Calculated properties

normal spinel magnesium aluminium oxide, Er-for-Al substitution / DD-RSH-CAM (remark: this charge state isn't settled) / d_min(Er–O), q = -1: 2.22 Å / Er dopant offset from the lattice site at q = -1: 0.00 Å / d_min(Er–O), q = -2: 2.22 Å / Er dopant offset from the lattice site at q = -2: 0.26 Å
SiO2/4H-SiC(11-20) interface with one nearby C atom replaced by Si, 2.0 Å into the 4H-SiC from interface 1, at a site bonded to 4 Si / HSE06 hybrid DFT (remark: one site in one model; one charge is only metastable; includes a wider rearrangement of the stack; this method missed its lab check; includes rebonding) / vertical transition level for charge -1 to 0 above the VBM of 4H-SiC: 2.25 eV / Franck-Condon shift in the final state of the -1 → 0 charge transition: 1.01 eV / configuration-coordinate difference ΔQ between the 0 and -1 charge states: 2.5 amu^½ Å
4H-carborundum, O-for-C substitution complexed with an interstitial H atom, on the quasi-cubic site of C, net spin 1 μB at charge 0 and 0 μB at charge -1, in a metastable form at charge 0 / HSE06 hybrid DFT / (−/0) charge transition level above the VBM: 2.89 eV / (−/0) charge transition level below the CBM: 0.25 eV
cubic Y2O3 in Ia-3, Al on Y's site next to F on O's site, in its lowest form at each charge / HSE06 hybrid DFT (remark: the supercell may bias an open shell's anisotropy; not checked against measurements) / P_min (q = 0), lowest principal value of the elastic dipole tensor Pij (P > 0 for expansion): -12.2 eV / second-largest principal component of the elastic dipole tensor for charge state 0 (positive if the defect expands the lattice): -8.9 eV / P1 in the 0 charge state (elastic dipole principal values ordered P1 ≥ P2 ≥ P3, positive for dilatation of the crystal): -6.9 eV
a free-standing (10-10) film of 6 cation layers cut from wurtzite (P63mc) GaN, 2×1 cell, bare, doped with 1 Y for Ga per 33 Å² cell, dopants in the outermost cation layer / r²SCAN+rVV10 (remark: not checked against measurements) / solution energy (taking up rock-salt YN and giving off wurtzite GaN): 0.238 eV per Y / doping-induced change in the vacuum level difference (dopant-side surface minus opposite surface): -2.28 eV
aqueous cleavage of the Sn-O bond of SnF3-OSi(OH)3 (a cluster model of a silicate of Sn) by acid hydrolysis with H3O⁺, 3 further explicit waters, etchant at 1 mol/L, hydrolysis / LC-ωPBE-D3(BJ)/SMD//B3LYP-D4 (remark: this method missed its lab check; the change with temperature is unreliable; the metal has fewer neighbors than in many solids, so may react far more easily than its film; the metal may hold too few waters; ωB97M-V's barriers on metals are below measured ones; forms with a further bridge, which can be much lower, were left out) / lg(k/s⁻¹) per bond from Eyring theory at 80 °C and c(etchant) = 1 mol/L: 4.6 / lg(k/s⁻¹) per bond from Eyring theory at 160 °C and c(etchant) = 1 mol/L: 6.3
Si3N4 (amorphous, with F and NH, rearranged), one impact of a neutral 25 eV H atom, incident along the normal, aimed at a point 0.1 Å from the highest Si atom, on a line that passes 0.69 Å from F 0.6 Å above the top and 0.10 Å from Si 0.8 Å below the top, slab at 0 K, depths below the host's highest atom, negative above it / r²SCAN molecular dynamics (remark: one trajectory, not a mean; a learned potential made the glass) / projectile's kinetic energy 6.1 fs into the simulation: 14.83 eV / projectile's kinetic energy 7.1 fs into the simulation: 20.52 eV / projectile's kinetic energy 9.1 fs into the simulation: 21.06 eV / projectile's kinetic energy 11.8 fs into the simulation: 4.16 eV / projectile's kinetic energy 14.9 fs into the simulation: 20.98 eV / projectile's kinetic energy 16.9 fs into the simulation: 21.51 eV
ZrB2 in P6/mmm, Sn migration by the interstitial mechanism / r2SCAN meta-GGA (remark: not checked against measurements) / true interstitial energy above the ground-state configuration on a host lattice site: 4.48 eV
V_O defect in amorphous In-Ga-Zn oxide, In/Ga/Zn = 1/4/1, 174-atom sample no. 6 / r²SCAN + transition-state theory (remark: a learned potential made the glass; not checked against measurements; corrected for the glass's own relaxation) / lg(D0 / cm² s⁻¹), charge state +2, Arrhenius fit over 100–400 °C: -1.6
amorphous In-Zn oxide (In:Zn = 2:1), O atom (bonded to 4 In at 2.14 to 2.33 Å), defect-free, quenched sample 7 / LAK on r²SCAN geometries (remark: such values missed their lab check; a learned potential made the glass) / ¹⁷O quadrupole coupling constant (C_Q): -1.53 MHz
Si0.5Ge0.5(100), with OH on each dimer's Si and H on its Ge, on alternate sides of the row, Si atom (in SiH3; bonded to 3 H, and to O of the surface) of the adsorbed product of the step O-H* + SiH3(NiPr2) → O-SiH3* + HNiPr2, coverage 0.82 per nm² / r²SCAN ΔSCF on r²SCAN+rVV10 geometries (remark: its lab check passed, but had no case like this; one random arrangement of the alloy; the product may have lower forms) / Si 2p3/2 core-level binding energy (CLBE, from the surface's pre-adsorption vacuum level, aligned to one measured peak): 105.96 eV / ΔBE(Si 2p3/2) vs. the substrate peak: 2.33 eV / initial-state contribution to the substrate-referenced silicon 2p3/2 binding-energy shift: 0.29 eV / final-state relaxation term in BE(Si 2p3/2) − BE(substrate Si 2p3/2): 2.04 eV
amorphous mixed oxide of indium, gallium and zinc in the atomic proportions 3:1:1, Zn atom (neighbours O at 1.96, 2.01 and 2.03 Å; H at 1.68 Å; nearest metal In at 3.09 Å; 1.68 Å from the defect) at an O vacancy holding one H (charge -1; as H on metal; the missing O was bonded to 2 In and 2 Zn; nearest metals Zn at 1.9 Å, In at 2.2 Å, In at 2.3 Å, Zn at 2.3 Å and Zn at 3.0 Å) / LAK ΔSCF on r²SCAN geometries (remark: not checked against measurements; a learned potential made the glass; it may ionize in a larger cell; metals trap two of the electrons, and in HSE06 such forms are almost never as stable as charge +1; without the cell's charged background, about 0.2 eV higher per unit of positive charge) / Zn 2p XPS binding energy shift vs. the mean over Zn atoms in the defect-free film: -0.06 eV